crystal & symmetry & theory & lowest optical phonon at the zone centre (negative if imaginary) [cm⁻¹] \\
\hline
TiRhAl & P3m1, No. 156 & GGA-PBE & 85.90 \\